DFT results

Formula, Space group, Method, Volume [Å³/atom]
monoclinic TiLuO3, "Cc, monoclinic", r²SCAN+U, 12